First-principles data

compound  system  theory  average length of the stretching bonds [Å]
α-cristobalite SiO₂(101) surface with 4.9 single silanol groups per nm²  band of the Si-O stretch of OH bonded to Si (mixed with the bend of OH bonded to Si; motion of the slab's own bonds; 6 modes per cell) at the reacting site before the step O-H* + HfCp(NMe2)3 → O-Hf(C5H5)(NMe2)2* + HNMe2, computational cell 1.6 nm² in area  GGA-PBEsol  1.641